[PBEsol] HfRh₆Sb (P4/mmm), Cu at the Rh position (site 2 of 2), sublattice concentration 1/24: density of states within about 0.4 eV of the Fermi level = 0.771 states/eV per atom